Calculated properties

Q: What does hybrid DFT (HSE06) give for ScVN2 (P63/mmc)?
A: The calculated band gap is 0.56 eV.